| formula | symmetry | system | method | remark | result | lab value |
|---|---|---|---|---|---|---|
| In$_2$STe | - | sheet | r2SCAN+rVV10 | doubtful | VBM depth below vacuum 5.88 eV | - |
| rhombohedral Au$_6$BiIn$_5$ | #155 | - | HSEsol | - | calculated electronic band gap 0.00 eV | - |
| orthorhombic Mo$_2$NbTe$_8$Ti | #25 | - | rev-vdW-DF2 | - | enthalpy of formation -0.36 eV per atom | - |
| tetragonal Bi$_3$CsMg$_4$ | #123 | O$_{i}^{×}$ center, 32-atom cell | HISS | - | calculated largest energy gap near the Fermi level 0.725 eV; calculated energy gap between occupied and unoccupied states 0.725 eV | - |
| stishovite (SiO2) | P42/mnm | (101) surface, 9.0 Å film | DFT-LDA | - | surface energy 2.51 J/m2 | SiO2 (amorphous): mean surface energy = 0.259 J/m² (296 K, heat of solution) |
| monoclinic FeIr$_4$ | #12 | Cu$_{Fe}$ center, 1 in 6 | DFT (PBEsol) | - | N(E) within ~0.4 eV of E$_F$ 0.950 states/eV per atom; near-E$_F$ spin polarization 0.79 %; M$_{tot}$ per cell 2.482 Bohr magnetons; max. atomic spin moment m$_s$ 2.413 Bohr magnetons | - |
| tetragonal CuFe$_4$Rh$_5$ | #123 | (101) face, 11.7 Å film | r2SCAN+rVV10 | doubtful: it includes the strain energy of another functional's geometry | surface energy 2.83 J/m2 | - |
| monoclinic Al$_2$Ga$_3$N$_4$P | #8 | P$_{Ga}^{×}$ center (site 3 of 3), 30-atom cell, from the pure elements | DFT-LDA | doubtful: it includes the strain energy of another functional's geometry | energy of formation 2.47 eV | - |